Relaxed structures from a DFT study of the aqueous cleavage of the Ge-Ge bond of Ge(GeH3)(OH)2-GeH3 (a cluster model of germanium) by OH⁻; 4 further explicit waters

They can include metastable forms and fragments. Learned potentials proposed many of the starting structures.

The reactants' complex (3 Ge, 17 H and 7 O atoms, charge -1, singlet), relaxed in B3LYP-D4 in a continuum of water:
27
pbc="F F F"
O -0.996 0.802 1.434
Ge -0.862 -0.141 -0.15
O 0.813 -0.005 -0.711
Ge -1.354 -2.492 0.341
Ge -2.401 1.039 -1.642
O 1.519 2.421 -1.315
O 0.77 -0.433 3.201
O 1.417 -1.98 -2.375
O 0.049 3.324 0.905
O 2.466 -0.829 1.119
H -0.415 0.393 2.119
H 1.19 0.198 3.805
H -0.387 -3.035 1.415
H -2.8 -2.683 0.849
H -1.179 -3.346 -0.934
H -2.438 0.336 -3.015
H -3.835 1.053 -1.071
H -1.945 2.497 -1.857
H 1.078 2.643 -2.148
H 1.45 -0.607 2.497
H 1.242 1.461 -1.117
H 1.178 -1.223 -1.755
H 0.759 -2.663 -2.177
H 0.577 3.106 0.104
H -0.347 2.456 1.153
H 1.831 -0.522 0.382
H 2.62 -1.769 0.945

The products' complex (3 Ge, 17 H and 7 O atoms, charge -1, singlet), relaxed in B3LYP-D4 in a continuum of water:
27
pbc="F F F"
O -0.601 1.048 -2.395
Ge -0.556 0.949 -0.582
O 1.241 1.303 -0.313
Ge -1.889 2.794 0.3
Ge 0.207 0.548 3.499
O -0.923 -0.658 -0.025
O -1.33 -2.483 -1.847
O 2.567 -0.973 -1.186
O 1.005 -2.258 0.717
O 0.728 -1.287 -3.278
H -0.132 0.275 -2.791
H 1.445 1.364 0.635
H -1.066 3.566 1.347
H -3.167 2.246 0.96
H -2.277 3.751 -0.844
H 0.282 1.057 4.951
H 0.349 -0.983 3.486
H 1.358 1.175 2.692
H -1.138 0.954 2.878
H -1.232 -1.755 -1.146
H -2.186 -2.318 -2.269
H 2.143 -1.553 -0.511
H 2.216 -0.086 -0.933
H 1.253 -2.016 1.621
H 0.261 -1.615 0.471
H 0.011 -1.813 -2.85
H 1.431 -1.231 -2.588

An intermediate (3 Ge, 17 H and 7 O atoms, charge -1, singlet), relaxed in B3LYP-D4 in a continuum of water:
27
pbc="F F F"
O 0.954 1.1 0.929
Ge -0.43 1.02 -0.308
O 1.07 1.174 -1.665
Ge -1.469 3.15 -0.929
Ge -1.17 -1.148 -1.176
O 2.654 -2.562 0.42
O 2.405 -1.088 -1.946
O -1.661 0.801 1.251
O -1.564 -1.549 2.465
O 1.206 -1.198 2.373
H 1.776 1.268 0.442
H 0.707 1.415 -2.53
H -2.975 2.954 -1.218
H -1.356 4.154 0.242
H -0.831 3.804 -2.176
H -0.395 -2.315 -0.53
H -0.947 -1.228 -2.703
H -2.674 -1.384 -0.908
H 2.536 -2.016 -0.39
H 1.868 -1.632 -2.542
H 1.889 -0.227 -1.855
H -1.513 1.503 1.904
H 2.107 -2.117 1.109
H -1.644 -0.642 2.033
H -1.953 -1.446 3.345
H 0.262 -1.453 2.48
H 1.15 -0.339 1.883

An intermediate (3 Ge, 17 H and 7 O atoms, charge -1, singlet), relaxed in B3LYP-D4 in a continuum of water:
27
pbc="F F F"
O -1.393 -1.013 -2.968
Ge -0.379 -1.08 -1.474
O -1.625 -0.484 -0.315
Ge 0.677 -3.198 -0.901
Ge -0.384 -1.08 2.737
O -0.16 2.629 -2.245
O -1.683 2.28 -0.029
O 2.126 0.767 0.741
O 0.295 2.476 1.919
O 0.899 0.185 -1.657
H -0.901 -1.303 -3.753
H -1.369 -0.736 0.619
H -0.404 -4.123 -0.326
H 1.767 -2.908 0.139
H 1.284 -3.795 -2.181
H 1.22 -1.125 2.621
H -0.384 0.242 3.652
H -0.436 -2.087 3.98
H -0.734 2.617 -3.026
H -0.779 2.596 -1.466
H -1.737 1.301 -0.135
H 1.712 0.535 -0.126
H 1.914 0.012 1.322
H -0.023 1.906 2.641
H -1.016 2.4 0.689
H 0.988 1.922 1.482
H 0.525 1.063 -1.939
